DFT results

compound; symmetry; case; theory; remark; result
monoclinic hafnia; P21/c; Pd_{Hf} defect, charge -3, spin 1/2, about C1 symmetry, nucleus: O with 2 Hf at 1.94 to 2.05 Å and 1 Pd at 2.09 Å, 2.09 Å from the atom with the most spin; DD-PBE0 on HSE06 geometries; -; "a_iso(¹⁷O) -45.8 MHz; anisotropic part b of the ¹⁷O hyperfine interaction (A∥ = a_iso + 2b) -6.78 MHz; ¹⁷O quadrupolar coupling constant C_Q -1.52 MHz; Voronoi spin population of the atom 0.042 electrons"
theta-aluminum oxide; C2/m; nearest-neighbor Si_{Al}–Si_{Al} pair, charge -1, spin 1/2, on the Al site with 4 O at a mean 1.77 Å and the Al site with 6 O at a mean 1.93 Å, about Cs symmetry, nucleus: O with 4 Al at 1.82 to 2.00 Å, 3.71 Å from the atom with the most spin, mean of 2 alike; HSE; this charge is never the stable one; "a_iso(¹⁷O) -32.2 MHz; anisotropic part b of the ¹⁷O hyperfine interaction (A∥ = a_iso + 2b) -3.30 MHz; ¹⁷O quadrupolar coupling constant C_Q -1.02 MHz; EFG asymmetry parameter η 0.09; Voronoi spin population of the atom 0.032 electrons; s-orbital spin population in the atom's PAW sphere 0.004 electrons"
monoclinic zirconium dioxide; -; nearest-neighbor Hf_{Zr}–O_{i} pair, charge -1, spin 1/2, about C1 symmetry, nucleus: O with 3 Zr at 2.05 to 2.16 Å, 2.51 Å from the atom with the most spin; PBEsol on HSE06 geometries; this charge is never the stable one; "a_iso(¹⁷O) -6.73 MHz; anisotropic part b of the ¹⁷O hyperfine interaction (A∥ = a_iso + 2b) -7.46 MHz; Voronoi spin population of the atom 0.046 electrons"
cubic Y2O3; Ia-3; Bi on Y's site, charge +1, spin 1/2, on the Y site with 6 O at a mean 2.28 Å, about S6 symmetry, nucleus: O with 4 Y at 2.24 to 2.33 Å, 4.7 Å from the atom with the most spin, mean of 6 alike; r2SCAN on HSE06 geometries; "this charge is never the stable one; in a test radical the isotropic part was over 25% off the all-electron value"; "a_iso(¹⁷O) -1.68 MHz; anisotropic part b of the ¹⁷O hyperfine interaction (A∥ = a_iso + 2b) -1.00 MHz"
MgO (magnesium oxide); -; Pd_{Mg} defect, charge +1, spin 1/2, about D4h symmetry, nucleus: O with 5 Mg at 2.05 to 2.11 Å and 1 Pd at 2.21 Å, 2.21 Å from the atom with the most spin, mean of 2 alike; HSE; -; "a_iso(¹⁷O) -73.6 MHz; anisotropic part b of the ¹⁷O hyperfine interaction (A∥ = a_iso + 2b) -25.4 MHz; ¹⁷O quadrupolar coupling constant C_Q -2.82 MHz; EFG asymmetry parameter η 0.00; Voronoi spin population of the atom 0.148 electrons; s-orbital spin population in the atom's PAW sphere 0.010 electrons"
tetragonal rutile tin dioxide; -; Rh_{Sn} defect, charge +1, spin 1, about D2h symmetry, nucleus: O with 1 Rh at 1.96 Å and 2 Sn at 2.10 to 2.13 Å, 1.96 Å from the atom with the most spin, mean of 4 alike; HSE; -; "a_iso(¹⁷O) -6.29 MHz; anisotropic part b of the ¹⁷O hyperfine interaction (A∥ = a_iso + 2b) -11.3 MHz; Voronoi spin population of the atom 0.122 electrons; s-orbital spin population in the atom's PAW sphere 0.002 electrons; N_p↑ − N_p↓ in the atom's PAW sphere 0.101 electrons"
HfZrO4 (HZO); Pc; nearest-neighbor C_{O}–F_{O} pair, polar orthorhombic phase, Hf and Zr in alternate (001) planes, charge -2, spin 1/2, on the O site with 1 Hf and 2 Zr at a mean 2.11 Å and the O site with 2 Hf and 2 Zr at a mean 2.19 Å, about C1 symmetry, nucleus: O with 2 Hf at 2.13 to 2.18 Å and 2 Zr at 2.14 to 2.18 Å, 2.18 Å from the atom with the most spin; r2SCAN on HSE06 geometries; in a test radical the isotropic part was over 25% off the all-electron value; "a_iso(¹⁷O) -7.10 MHz; anisotropic part b of the ¹⁷O hyperfine interaction (A∥ = a_iso + 2b) -6.53 MHz"
antiferrodistortive STO; -; Ru_{Ti} defect, charge -1, spin 1/2, about C4h symmetry, nucleus: O with 2 Ti at 1.93 to 1.99 Å and 2 Sr at 2.67 to 2.68 Å, 4.47 Å from the atom with the most spin, mean of 4 alike; DD-PBE0 on HSE06 geometries; some of the distortion may be the host's own; "a_iso(¹⁷O) -0.46 MHz; anisotropic part b of the ¹⁷O hyperfine interaction (A∥ = a_iso + 2b) -0.62 MHz; ¹⁷O quadrupolar coupling constant C_Q -1.01 MHz; Voronoi spin population of the atom 0.003 electrons"
ZrSiO4 (zirconium silicate); I41/amd; nearest-neighbor F_{O}–La_{Zr} pair, charge -1, spin 1/2, about Cs symmetry, nucleus: O with 1 Si at 1.60 Å and 2 Zr at 2.14 to 2.21 Å, 2.14 Å from the atom with the most spin; DD-PBE0 on HSE06 geometries; this charge is never the stable one; "a_iso(¹⁷O) 6.38 MHz; anisotropic part b of the ¹⁷O hyperfine interaction (A∥ = a_iso + 2b) -2.47 MHz; Voronoi spin population of the atom 0.045 electrons"
rutile titanium dioxide; -; Rh_{Ti} defect, charge +2, spin 3/2, about C2 symmetry, nucleus: O with 3 Ti at 1.94 to 1.99 Å, 3.44 Å from the atom with the most spin, mean of 2 alike; PBEsol on HSE06 geometries; the ground state is unsure; "a_iso(¹⁷O) -1.17 MHz; anisotropic part b of the ¹⁷O hyperfine interaction (A∥ = a_iso + 2b) -2.39 MHz; Voronoi spin population of the atom 0.047 electrons"
alpha-quartz silica; P3221; nearest-neighbor As_{Si}–Ga_{Si} pair, charge +1, spin 1/2, about C1 symmetry, nucleus: O with 1 Si at 1.60 Å and 1 Ga at 1.75 Å, 3.01 Å from the atom with the most spin; DD-PBE0 on HSE06 geometries; HSE06, which gave the structure, may spread the hole too far; "a_iso(¹⁷O) -0.64 MHz; anisotropic part b of the ¹⁷O hyperfine interaction (A∥ = a_iso + 2b) -2.64 MHz; ¹⁷O quadrupolar coupling constant C_Q -5.60 MHz; Voronoi spin population of the atom 0.012 electrons"
hexagonal germania; -; Y_{Ge} defect, charge +2, spin 3/2, about C1 symmetry, nucleus: O with 2 Ge at 1.75 to 1.76 Å, 5.41 Å from the atom with the most spin; r2SCAN on HSE06 geometries; "a lower, rearranged state exists; a state with opposed spins is lower; the ground state is unsure; in a test radical the isotropic part was over 25% off the all-electron value"; "a_iso(¹⁷O) -6.07 MHz; anisotropic part b of the ¹⁷O hyperfine interaction (A∥ = a_iso + 2b) -2.02 MHz"
C (carbon); Fd-3m; nearest-neighbor O_{C}–O_{C} pair, charge -1, spin 1/2, about Cs symmetry, nucleus: O with 2 C at 1.37 Å, part of the defect, 2.61 Å from the atom with the most spin; PBEsol on HSE06 geometries; -; "a_iso(¹⁷O) -3.96 MHz; anisotropic part b of the ¹⁷O hyperfine interaction (A∥ = a_iso + 2b) -9.57 MHz; ¹⁷O quadrupolar coupling constant C_Q -12.6 MHz; Voronoi spin population of the atom 0.048 electrons"
A-lanthana; -; nearest-neighbor N_{O}–Si_{La} pair, charge +1, spin 1/2, on the O site with 6 La at a mean 2.73 Å, about Cs symmetry, nucleus: O with 4 La at 2.35 to 2.49 Å, 4.73 Å from the atom with the most spin; DD-PBE0 on HSE06 geometries; this charge is never the stable one; "a_iso(¹⁷O) -9.09 MHz; anisotropic part b of the ¹⁷O hyperfine interaction (A∥ = a_iso + 2b) -3.17 MHz; ¹⁷O quadrupolar coupling constant C_Q -0.75 MHz; Voronoi spin population of the atom 0.019 electrons"
HfSiO4; I41/amd; N on O's site next to Si on Hf's site, charge 0, spin 1/2, about Cs symmetry, nucleus: O with 1 Si at 1.63 Å and 2 Hf at 2.12 to 2.28 Å, 2.92 Å from the atom with the most spin, mean of 2 alike; PBEsol on HSE06 geometries; -; "a_iso(¹⁷O) -0.33 MHz; anisotropic part b of the ¹⁷O hyperfine interaction (A∥ = a_iso + 2b) -2.49 MHz; ¹⁷O quadrupolar coupling constant C_Q -2.77 MHz; Voronoi spin population of the atom 0.013 electrons"
ZnO (zinc oxide); -; nearest-neighbor Ag_{Zn}–Mg_{Zn} pair, charge +1, spin 1, about C1 symmetry, nucleus: O with 3 Zn at 2.02 to 2.03 Å and 1 Ag at 2.13 Å, 2.13 Å from the atom with the most spin, mean of 2 alike; PBEsol on HSE06 geometries; -; "a_iso(¹⁷O) -14.7 MHz; anisotropic part b of the ¹⁷O hyperfine interaction (A∥ = a_iso + 2b) -17.8 MHz; ¹⁷O quadrupolar coupling constant C_Q -3.56 MHz; Voronoi spin population of the atom 0.258 electrons"
monoclinic gallium(III) oxide; -; nearest-neighbor F_{O}–Fe_{Ga} pair, charge +1, spin 5/2, on the O site with 3 Ga at a mean 1.91 Å and the Ga site with 6 O at a mean 2.00 Å, about C1 symmetry, nucleus: O with 3 Ga at 1.89 to 2.05 Å and 1 Fe at 2.10 Å, 2.1 Å from the atom with the most spin; PBEsol on HSE06 geometries; -; "a_iso(¹⁷O) -9.60 MHz; anisotropic part b of the ¹⁷O hyperfine interaction (A∥ = a_iso + 2b) -2.37 MHz; ¹⁷O quadrupolar coupling constant C_Q -2.50 MHz; Voronoi spin population of the atom 0.091 electrons"